First-principles data

| Formula | Symmetry | Case | Functional | Remark | Result |
|---|---|---|---|---|---|
| Au8Zn3 | C2/m | - | TM | doubtful: it includes the strain energy of another functional's geometry | ΔH_f -0.12 eV atom⁻¹ |
| cadmium mercury telluride Cd3HgTe4 | Pmm2 | - | PBEsol | - | total energy with respect to the I-42m-ordered phase -0.385 meV atom⁻¹ |
| Sn4C2TeSe | P-6m2 | - | PBEsol+D3(BJ) | - | atomic volume 19.2 Å³/atom |
| intermetallic Mn2CoPt2Pd3 | Amm2 | at 10 GPa | PBEsol+DMFT | - | calculated electronic band gap 0.00 eV |